Calculated properties

Crystal & Symmetry & Case & Method & Remark & Result \\
\hline
ZrRhP & Pnma, No. 62 & - & r2SCAN meta-GGA & - & length of lattice vector a 6.516 Å; b lattice parameter 3.800 Å; c-axis lattice parameter 7.407 Å \\
Fe4Ni5 & I4/mmm, No. 139 & (100) surface, 7.5 Å thick film & GGA-PBEsol & - & surface energy 2.8 J/m2 \\
ordered Sc0.5In0.25Al0.25N & P4mm, No. 99 & (110) surface, 11.1 Å thick film & MS-PBEl & - & calculated smallest direct gap 1.195 eV \\
RhAu2Zn3 & P4/mmm, No. 123 & (110) surface, 4.3 Å thick film & GGA-PBEsol & doubtful & near-Fermi-level density of states (DOS, window half-width ≈ 0.2 eV) 0.608 states/eV per atom \\